First-principles data

1. a-InGaZnO (In:Ga:Zn = 2:1:2), O atom (bonded to 1 In, 1 Ga and 2 Zn at 1.84 to 2.21 Å), defect-free, quenched sample 6: HSE06 on r²SCAN geometries (remark: such values missed their lab check; a learned potential made the glass) ¹⁷O quadrupolar coupling constant C_Q -2.48 MHz
2. HfF4 + GeH2 → Hf(GeH2F)F3 (insertion, gas phase): ωB97M-V//ωB97X-D3(BJ) (remark: this method missed its lab check on transition metals' reaction enthalpies; the bond is only partly broken in the product) reaction enthalpy ΔHr (298 K) -55.6 kJ/mol, molar Gibbs energy change on reaction at 100 °C and a pressure of 1 bar -3.6 kJ/mol, molar Gibbs energy change on reaction at 200 °C and a pressure of 1 bar 10.8 kJ/mol, molar Gibbs energy change on reaction at 300 °C and a pressure of 1 bar 25.1 kJ/mol, molar Gibbs energy change on reaction at 400 °C and a pressure of 1 bar 39.3 kJ/mol
3. OsAl (No. 221), vacancy-mediated iridium diffusion, on Al's site, paired with a vacancy of Al: RPBE on r²SCAN geometries (remark: the same calculation in r2SCAN missed its lab check; an upper bound) activation energy of diffusion at a fixed vacancy concentration 3.23 eV
4. SiBrI2 adsorbed on Si-terminated Mo5Si3(110): RPBE//rev-vdW-DF2 (remark: the same calculation in rev-vdW-DF2 missed its lab check) E_form using HBr, SiH4, HI and H2 gases as references -1.99 eV
5. elementary step SiH3CH3(ads) → SiH2CH3(ads) + H(ads) on CO-precovered (5.7 nm⁻²) δ-Ni2Si(100) with Ni termination, indexed in the b < a < c setting, 1.05 nm² cell: optB88-vdW//rev-vdW-DF2 (remark: the same calculation in rev-vdW-DF2 missed its lab check on clean surfaces' barriers; the layer rearranges into a higher form than its reference, and a lower one may exist; no saddle was found on the path; the top lies below the separated reactants or products) barrier along the proposed path, relative to the adsorbed reactant 0.06 eV, maximum of the proposed path's energy profile (separately adsorbed products set to zero) 0.00 eV, E_max of the proposed path vs. gas-phase reactant -1.28 eV, coverage-induced shift of the proposed path's energy maximum (vs. clean surface, gas-phase reference) 0.18 eV
6. Os/Ti(0001) (single adatom): RPBE (remark: the same calculation in r2SCAN+rVV10 missed its lab check on metal adatoms) E_ads (vs. isolated atom, negative = bound) -7.439 eV
7. metathesis reaction TiH3Br + SiH4 → TiH4 + SiH3Br in the gas phase: collision-limit rate theory on CCSD(T)//ωB97X-D3(BJ) (remark: not checked against measurements; no saddle was found, and the real rate may be far lower) log10 k∞ at 100 °C (upper limit, k∞ in cm³ molecule⁻¹ s⁻¹) -29.0, log10 k∞ at 200 °C (upper limit, k∞ in cm³ molecule⁻¹ s⁻¹) -24.8, log10 k∞ at 300 °C (upper limit, k∞ in cm³ molecule⁻¹ s⁻¹) -22.1, log10 k∞ at 400 °C (upper limit, k∞ in cm³ molecule⁻¹ s⁻¹) -20.2
8. a bilayer of ZrSSe (Se-Zr-S from the bottom) on SnSe2 in AbC CbA stacking, sites lettered from the bottom, anions in capitals, strained to a common lattice: r²SCAN+rVV10 (remark: not checked against measurements) stacking energy ΔE_stack relative to the AbC AcB registry 65.98 meV per unit cell, interlayer distance between facing atomic planes 3.752 angstrom, electrostatic potential of the top vacuum region relative to the bottom one 4.9 mV
9. amorphous indium zinc oxide with an atomic In:Zn ratio of 2:1, O atom (neighbours In at 2.10 Å (which has 5 O), In at 2.13 Å (5 O), In at 2.20 Å (5 O); 2.62 Å from the defect) at an O vacancy holding one H (charge +1; as H on metal; the missing O was bonded to 4 In; nearest metals In at 2.1 Å, In at 2.2 Å, In at 2.4 Å, In at 2.8 Å and Zn at 3.7 Å): LAK ΔSCF on r²SCAN geometries (remark: not checked against measurements; a learned potential made the glass; the structure isn't a minimum in HSE06; without the cell's charged background, about 0.2 eV higher per unit of positive charge) O 1s core-level binding energy shift relative to the O average in the defect-free film 0.34 eV
10. a-InGaZnO (In:Ga:Zn = 2:3:1), Ga atom (bonded to 4 O; 2.79 Å from the defect) at an O vacancy holding one H (charge +1; as H on metal; the missing O was bonded to 1 In and 2 Ga; nearest metals Ga at 1.6 Å, In at 2.5 Å, Ga at 2.8 Å, Ga at 2.8 Å and In at 3.2 Å): r2SCAN (remark: such values missed their lab check; a learned potential made the glass; includes a lasting rearrangement of the glass; the sign means little, as η is near 1) nuclear quadrupole coupling constant C_Q of ⁷¹Ga -9.3 MHz, electric field gradient asymmetry parameter 0.98
11. hydroxylated α-cristobalite SiO2(101) (single silanols, 4.9 OH/nm²), C atom (in C5HCuF6O2; bonded to H and 2 C) of the adsorbed product of the step O-H* + Cu(hfac)2 → O-Cu(hfac)* + Hhfac, coverage 0.61 per nm²: PBEsol ΔSCF on r²SCAN+rVV10 geometries (remark: its lab check passed, but had no case like this; the product may have lower forms) EB(C 1s) (adsorbate-free surface E_vac = 0, calibrated to one experimental line) 291.06 eV
12. interstitial Pt in amorphous Ta39Al14N47, relaxed from the largest voids, mean over sites: RPBE on r²SCAN geometries (remark: not checked against measurements; a learned potential made the glass; an estimate, as the glass settled further at some sites) heat of solution relative to bulk Pt -0.16 eV
13. sulfur-doped AlAs (F-43m) with a dopant concentration of 6.8×10²⁰ atoms/cm³ (3.12% of the arsenic replaced), periodic array of neutral dopants, at the undoped r2SCAN lattice, no spin-orbit coupling: LAK on r²SCAN geometries (remark: the same calculation in HSE06 missed its lab check) calculated doping-induced change in the separation of the host-like conduction and valence band edges 0.014 eV
14. monoclinic Ga2O3, phosphorus dopant on an oxygen site, on the O site with 4 Ga neighbours at a mean 2.01 Å, and after taking an electron on the O site with 3 Ga neighbours at a mean 1.87 Å, net spin 0 μB at charge +7 and 1 μB at charge +6: r²SCAN + one-dimensional multiphonon theory with HSE06 coupling (remark: it has rearranged away from the named sites; the same atoms are lower as another defect; one charge is never the lowest (negative U); an unsure charge correction; one vibration describes it poorly; from an extrapolated curve; near or past the s-wave limit, so it only shows fast capture; such values missed their lab check badly, and real capture can be far faster) electron-capture cross section of the +7 charge state at room temperature, direct multiphonon process 1.3e-11 cm²
15. amorphous In-Ga-Zn oxide (In:Ga:Zn = 3:1:1), O atom (neighbours Zn at 1.98 Å (which has 5 O), Zn at 2.08 Å (6 O), In at 2.14 Å (5 O), In at 2.18 Å (5 O)), defect-free, quenched sample 8: r2SCAN (remark: not checked against measurements; a learned potential made the glass) initial-state O 1s core-level shift (CLS) from the mean O binding energy in the defect-free film -0.25 eV
16. gas-phase reaction Hf(CH3O)3Cp + SiH(OSiH3)3 → HfH(CH3O)3 + Si(OSiH3)3(cyclo[CHCHCHCHCH]), second reactant: a molecular model of a hydride; surface modeled: silica: PW6B95-D3(BJ)//ωB97X-D3(BJ) (remark: not checked against measurements) reaction enthalpy ΔHr (298 K) 140.1 kJ/mol
17. (001)-oriented polar orthorhombic Hf0.5Zr0.5O2 (space group Pca2_1) between short-circuited tantalum-terminated TaN(111) electrodes, 8 cation planes thick, ordered alloy, rock-salt TaN strained to fit the film, abrupt single-domain model, polarization counted from cubic fluorite, with 1/2 F added for each outermost cation at its top interface, polarized toward the top interface: r²SCAN+rVV10 (remark: not checked against measurements; an electrode reconstructed) Pz(film center)/Pz(bulk) 95 %
18. Zr–N bond cleavage in ZrF3-NH2 (a cluster model of an oxidized zirconium nitride surface) by HCl in aqueous solution, 3 further explicit waters, etchant at 1 mol/L, its parts already together, a path on which the metal first binds the new group: B3LYP-D4/C-PCM (remark: this method missed its lab check; the metal has fewer neighbors than in many solids, so may react far more easily than its film; the metal may hold too few waters; ωB97M-V's barriers on metals are below measured ones) free-energy increase ΔG at 25 °C between the two states identified by ωB97M-V as setting the barrier 41.8 kJ/mol
19. β-phase ZrF4(100), ligand transfer F* + GaCl3 → Cl* + GaFCl2, which hands Cl to a top Zr atom (originally bonded to 6 F), 1.54 nm² cell: r²SCAN+rVV10 (remark: not checked against measurements) adsorption energy before reaction (negative if bound) -1.31 eV, E_rxn, isolated reactants to isolated products 0.61 eV, final-state energy before desorption, relative to the separated reactants -0.95 eV, product desorption energy 1.55 eV
20. amorphous gallium zinc oxide with an atomic Ga:Zn ratio of 5:1, O atom (bonded to 3 Ga and 1 Zn at 1.88 to 2.33 Å), defect-free, quenched sample 4: HSE06 on r²SCAN geometries (remark: such values missed their lab check; a learned potential made the glass) ¹⁷O quadrupolar coupling constant C_Q 3.82 MHz
21. InAlP2 (No. 115), potassium in an interstitial position: HSE06 (remark: the carriers may be the host's own; a lower state may be missing; a further charge may be stable; this method missed its lab check) sole stable charge state 1 e
22. GaP, nitrogen-sulfur pair (N_P–S_P), charge 0, spin 1/2, about Cs symmetry, nucleus: N with 4 Ga at 2.03 to 2.05 Å, part of the defect, 2.05 Å from the atom with the most spin: r²SCAN on HSE06 geometries (remark: this charge is never the stable one; in a test radical the isotropic part was over 25% off the all-electron value) isotropic hyperfine parameter A_iso of ¹⁴N 146 MHz, nitrogen-14 anisotropic hyperfine parameter (A∥ − a)/2 1.43 MHz
23. Ti2AlN (No. 194), rhodium dopant on a nitrogen site: r2SCAN (remark: not checked against measurements) E_sol(Rh) vs. bulk Rh and N2 7.44 eV
24. Cu(hfac)(cod)* → Cu(cyclo[CCH2CH2CHCHCH2CH2CH])(hfac)* + H* on Al-terminated θ-CuAl2(001) at 3.8 CH3 per nm² precoverage, 1.83 nm² cell, cod: 1,5-cyclooctadiene, hfac: hexafluoroacetylacetonate: harmonic transition-state theory on optB88-vdW//rev-vdW-DF2 (remark: the same calculation in rev-vdW-DF2 missed its lab check on clean surfaces' barriers; the surface itself rearranges; the search may have missed a lower arrangement of the layer; the barrier may be too low, as DFT didn't follow the whole path; may be too fast, as any rise to the separated fragments isn't counted) log10(sr) at 300 °C, with sr the reactive sticking coefficient without blocking by the layer 0.0
25. amorphous In-Ga-Zn oxide (In:Ga:Zn = 10:1:1), O atom (of a hydroxyl; neighbours In at 2.01 Å (which has 5 O), In at 2.16 Å (6 O), In at 2.49 Å (5 O); H at 1.043 Å; 1.04 Å from the defect) at interstitial H (charge +1; as a hydroxyl; nearest metals In at 2.5 Å, In at 2.6 Å, In at 2.6 Å, In at 2.7 Å and In at 3.2 Å), 1 eV broadening, energy scale calibrated to ZnO's measured peak: LAK with a full core hole on r²SCAN geometries (remark: such values missed their lab check; a learned potential made the glass) O K-edge absorption onset at a cross section of 0.25 Mb 532.53 eV, absorption-weighted mean photon energy ⟨E⟩ at the O K edge from 528 to 548 eV 539.98 eV, X-ray absorption peak energy Ep (O K edge, 1st of 2 peaks) 533.8 eV, energy position of oxygen K-edge XANES peak 2 of 2 541.0 eV
26. an O vacancy near the interface of amorphous SiO2 on β-Ga2O3(010), 3.1 Å into the amorphous SiO2 from interface 1, at a site bonded to 2 Si: r2SCAN (remark: one site in one model; a nearby site is lower; a lower state of another sort isn't counted; the same calculation in HSE06 missed its lab check) effective Hubbard correlation energy U of the defect at charge +1 -1.66 eV
27. Ir(hfac)(ads) + O(ads) → Ir(ads) + CF3C(O)2CHC(CF3)O(ads) on Ir(100), hfac: hexafluoroacetylacetonate: r²SCAN+rVV10//rev-vdW-DF2 (remark: the same calculation in rev-vdW-DF2 missed its lab check; only an estimate, as no saddle converged) reaction barrier referenced to the separately adsorbed reactants 1.60 eV
28. A-type La2O3, hafnium-oxygen pair (Hf_La–O_i), charge 0, spin 1/2, about Cs symmetry, nucleus: La with 7 O at 2.37 to 2.72 Å, 2.42 Å from the atom with the most spin: r²SCAN on HSE06 geometries (remark: this charge is never the stable one; the isotropic part lacks core polarization) ¹³⁹La Fermi contact hyperfine coupling 74.7 MHz, anisotropic HF constant b of ¹³⁹La (defined by A∥ = a + 2b) 22.6 MHz
29. GaN, molybdenum in an interstitial position, charge +1, spin 1/2, about C3v symmetry, nucleus: Ga with 4 N at 1.92 to 2.00 Å and 1 Mo at 2.69 Å, 2.69 Å from the atom with the most spin, mean of 3 alike: HSE06 (remark: the sign means little, as η is near 1) ⁶⁹Ga quadrupole coupling constant -15.2 MHz, asymmetry parameter η 0.93
30. TiN(100) (clean surface), C atom (bonded to 3 H and C) of intact adsorbed RuCpEt(CO)2, coverage 0.86 per nm²: r²SCAN ΔSCF on r²SCAN+rVV10 geometries (remark: not checked against measurements) initial-state part of the C 1s shift (relative to C bonded to 3 H and C in gaseous RuCpEt(CO)2, after adding the adsorbate-free surface's work function) -0.25 eV
31. NbC (No. 225), indium dopant on a niobium site: RPBE on r²SCAN geometries (remark: not checked against measurements; the ideal crystal is unstable in this method) dissolution energy of In with elemental bulk In and Nb as reference states 5.10 eV
32. elementary step RhF6* → RhF5* + F* on O-covered Rh(111) with 9.9 preadsorbed O atoms per nm², 1.01 nm² cell: RPBE//rev-vdW-DF2 (remark: the barrier may be too high, as the path starts above the reactants' lowest state; the layer rearranges into a higher form than its reference, and a lower one may exist; the search may have missed a lower arrangement of the layer; no saddle was found on the path; it binds differently on the clean surface) coverage-induced shift of the proposed path's energy maximum (vs. clean surface, gas-phase reference) 2.74 eV